| Compound | Symmetry | System | Theory | Remark | Result |
|---|---|---|---|---|---|
| dissociation of adsorbed CH$_3$CH$_2$CH$_3$ into adsorbed CH$_3$CH$_2$CH$_2$ and H on Ru(0001) | - | - | r2SCAN+rVV10//rev-vdW-DF2 | not checked against measurements | reaction energy (each species adsorbed separately) -0.40 eV |
| OH-terminated α-Al$_2$O$_3$(0001) with a bridging OH density of 15.3 nm⁻² | - | ordered monolayer of the silanetriol C11H26O4Si (O-H* + R-Si(OH)3 → O-Si(OH)2R* + H2O, R = 11-hydroxyundecyl), 5.11 molecules/nm², 1 per cell | r2SCAN+rVV10 on rev-vdW-DF2 geometries | this kind of calculation missed its lab check; such changes were mostly too negative; the silanes aren't cross-linked | change in work function on coating (the step in the vacuum level, with no band bending) 1.78 eV |
| amorphous SiO2 with one OH group to six Si (modelled as Si36O75H6) | - | one CO2 molecule | r2SCAN on r2SCAN+rVV10 geometries | not checked against measurements; the glass is a bond-switching model; in some cells a lower path may be missing | barrier to permeation (highest point of the easiest path through the glass, relative to the free gas, median over 5 cells) 0.82 eV; barrier to diffusion (highest point of the easiest path through the glass, relative to the lowest site, median over 5 cells) 0.98 eV |
| amorphous InGaZnO4 | - | O vacancy (charge +1; the missing O was bonded to 2 In and 2 Zn; nearest metals Zn at 1.9 Å, In at 2.1 Å, In at 2.4 Å, Ga at 3.0 Å and Zn at 3.4 Å) | DFT-r2SCAN | not checked against measurements; a learned potential made the glass; it may ionize in a larger cell; this form is never the stable one in HSE06 | standard deviation of the whole ESR pattern from In, Ga and H hyperfine splittings 185.5 mT; standard deviation of the whole ESR pattern from In, Ga and H hyperfine splittings (without the nucleus that adds most) 24.2 mT; participation ratio of the spin (as a share of a cell of about 170 atoms) 0.067 |
| O on N's site in a stack of amorphous HfO$_2$ between TaN(001) electrodes | - | in the electrode, 4.5 Å from interface 1, coordinated by 6 Ta, 8.0×10¹³ cm⁻² | DFT-HSE06 | one site in one model | Bader charge of the O atom -1.47 e |
| 4H-SiC | P6$_3$mc, hexagonal | hydrogen at the carbon position (H$_{C}$), 4H, H_C(k), q = +1, H relaxed off-site | DFT-HSE06 | from a small supercell, whose images affect the defect strongly; rough, as an atom is too loosely held to be harmonic | on-site force constant of H (softest direction) 2.3 eV/Å²; on-site force constant of H (intermediate direction) 2.9 eV/Å²; on-site force constant of H (stiffest direction) 11.2 eV/Å² |
| amorphous SiO$_2$ film surface with an areal OH density of 4.1/nm² | - | reaction [C2H3O2]* + Ru(chd)(CO)3 → [C2H3O2]Ru(chd)(CO)2* + CO (Ru(chd)(CO)3 = tricarbonyl(1,3-cyclohexadiene)ruthenium) at a full inhibitor layer of acetic acid (bound by AcOH + OH* → C2H3O2* + H2O; 3.4 per nm²), less one molecule per cell,, in-plane cell area 1.45 nm² | rev-vdW-DF2//r2SCAN+rVV10 | not checked against measurements; from a constrained structure, not a true saddle; one patch of a glass that a learned potential made; the slab has a lower form | transition-state energy (relative to the separated reactants) 1.16 eV; activation barrier (from the adsorbed state) 1.73 eV |
| zinc-blende CdS | F-43m | interstitial O, with the pure elements as reservoirs | rev-vdW-DF2 with HSE06 band edges | a lower state may be missing; not checked against measurements | formation energy with Fermi level in mid gap 0.07 eV; most stable charge with Fermi level in mid gap 0.00 e |
| (001) face of germanium (2×1 structure, rest of the surface covered with H) | - | band of the symmetric Si-H stretch of SiH3 bonded to Ge (2 modes per cell) at the reacting site after the step Si2H6(g) → SiH3* + SiH3* (at the two atoms of one dimer (bare Ge and bare Ge)), 2.6 nm² per periodic cell | rev-vdW-DF2 | not checked against measurements; the product may have lower forms | infrared intensity (per cell, field normal to the surface) 35 km/mol |
| C | Fd-3m | Al on C's site, in its lowest form at each charge | DFT-HSE06 | - | transition level above the valence band top at a hydrostatic volume change of -1.5% (0/-1) 0.908 eV; transition level above the valence band top at a hydrostatic volume change of +1.5% (0/-1) 0.900 eV; transition level above the valence band top at -2% biaxial strain in the (001) plane in the most favourable orientation (0/-1) 0.834 eV; transition level above the valence band top at +2% biaxial strain in the (001) plane in the most favourable orientation (0/-1) 0.689 eV; transition level above the valence band top at -1% strain under uniaxial stress along [110] in the most favourable orientation (0/-1) 0.898 eV; transition level above the valence band top at +1% strain under uniaxial stress along [110] in the most favourable orientation (0/-1) 0.868 eV |
| the gas-phase reaction HfCl4(C2H4) → HfCl4 + C2H4 | - | - | PBE0-D3(BJ) | - | Hf-C distance to the leaving ligand in the reactant 3.095 Å; total Wiberg-Mayer bond order to the leaving ligand 0.17; Bader charge on the leaving ligand in the reactant 0.04 e; electronic dissociation energy to unrelaxed fragments 46 kJ/mol |
| gas-phase fragmentation of the TeO$_2$F$_2$⁻ anion to TeOF$_2$⁻ and atomic oxygen | - | - | ωB97M-V//ωB97X-D3(BJ) | not checked against measurements; unsure, as CCSD(T) disagrees | dissociation energy at 0 K 3.00 eV |